Computed values

Task: estimate the PET-OMat-S (machine-learned potential) result for a germanium-for-bismuth substitution (GeBi) in Au5CuBi (No. 123) (1 in 4).
Answer: substitution energy 0.45 eV